Simulation summary

Formula	Case	Method	Remark	Ionization energy [eV]
Cr4S3OBr4	two-dimensional crystal, biaxial strain ε_∥ = +1%	PBE+U	doubtful	6.42
BiAs3Se3Te3	two-dimensional crystal	rSCAN	doubtful	5.38
TiSeTe	sheet	HSE06	doubtful	5.74
AsSbSeTe2	sheet	r2SCAN	-	4.91
GeSb2Se4	two-dimensional crystal, biaxial strain ε_∥ = +0.8%	vdW-DF-cx	doubtful	4.89
WMoS4	two-dimensional crystal, biaxial strain ε_∥ = -0.5%	PBE0@PBE	-	6.44
MnBr2	two-dimensional crystal	HSE06	-	7.32
MoSe2	sheet	LDA	-	5.57